Crystal, System, Theory, Remark, Final-state energy relative to the isolated neutral passivated site and gas-phase H2S [eV]
a Si dangling bond (backed by two Ge and one O) near the interface of HfO2/SiO2 on Si0.75Ge0.25(001) strained to Si, "0.4 Å into the Si0.75Ge0.25 from interface 4, the lower (001) face of Si0.75Ge0.25 against SiO2, total charge 0, reaction: Si-H + H2S → Si-SH + H2", r2SCAN+rVV10, one path at one site in one model; the products have a lower arrangement; not checked against measurements, -0.36